Formula	Space group	Case	Functional	Remark	Result
As3 Be4 K1	P4/mmm	-	r2SCAN	-	theoretical band gap 0.80 eV
Mg2Cd8S6TeSe3	Pm	at 4 GPa	TASK	-	theoretical band gap 2.35 eV
n-butane (C₄H₁₀)	-	external pressure of 4 GPa	HSE06+D3	doubtful	mean electron mass 1.87 electron masses
Re1 Se7 Te1 W3	P3m1	-	r2SCAN+D3(BJ)	-	volume 20.9 Å³ per atom
CO2	Pa-3	+3% uniaxial strain along [110], other dimensions held	rev-vdW-DF2	doubtful	hole mass (harmonic mean over directions) 4.712 m_e
Co1 F5 Lu1	C2/c	-	PET-OMat-S (machine-learned potential)	-	shear modulus (Hill average) 36.16 GPa; Young's modulus (Hill average) 96.05 GPa; Poisson's ratio (Hill average) 0.328; longitudinal speed of sound in a polycrystal 5.099 km/s; transverse speed of sound in a polycrystal 2.579 km/s; elastic Debye temperature 354.2 K
Po1 S1 Zr1	Pnma	-	rVV10	-	volume 28.8 Å³ per atom
Hf2 N2 Se1	P6₃/mmc	-	SCAN	-	volume 14.6 Å³ per atom
ScAl6BP8	P3m1	-	PBEsol	-	hole mass (harmonic mean over directions) 0.439 m_e
Ag7 Ni3	C2/m	-	N12	-	energy of formation 0.17 eV per atom
Ag1 Cu7 O4	C2/m	-	rSCAN	-	hole mass (harmonic mean over directions) 0.655 m_e
As1 Te2	R3̄m	in the AsSe₂ lattice	HSE06+D3(BJ)	-	density of states within about 0.2 eV of the Fermi level 0.406 states/eV per atom